{"formula": "Pt₃Pd₄Sn", "sg": "C2/m, monoclinic", "xc": "DFT (PBEsol)", "softest optical mode frequency at q = 0 (negative if unstable) [cm⁻¹]": 72.45}
{"formula": "TaTi₃P₂", "sg": "I4mm, tetragonal", "xc": "DFT (PBEsol)", "softest optical mode frequency at q = 0 (negative if unstable) [cm⁻¹]": 126.5}
{"formula": "C21H12OS2", "sg": "P2/c", "xc": "rVV10", "softest optical mode frequency at q = 0 (negative if unstable) [cm⁻¹]": 30.67}
{"formula": "Zn2SeTe", "sg": "P3m1", "xc": "Stillinger-Weber (force field)", "softest optical mode frequency at q = 0 (negative if unstable) [cm⁻¹]": 25.03}
{"formula": "V₄AuAlGe₂", "sg": "P6̄m2, hexagonal", "xc": "MACE-MPA-0 (machine-learned potential)", "softest optical mode frequency at q = 0 (negative if unstable) [cm⁻¹]": 37.08}
{"formula": "Hf3Ir2PdGaAl2", "sg": "Amm2", "xc": "PET-MAD-S 1.6 (machine-learned potential)", "softest optical mode frequency at q = 0 (negative if unstable) [cm⁻¹]": 104.0}
{"formula": "CIn₄Cl₆O", "sg": "R3m, rhombohedral", "xc": "rVV10", "softest optical mode frequency at q = 0 (negative if unstable) [cm⁻¹]": -60.35}
{"formula": "LiRhS2", "sg": "R-3m", "xc": "PET-OMat-S (machine-learned potential)", "softest optical mode frequency at q = 0 (negative if unstable) [cm⁻¹]": 108.1}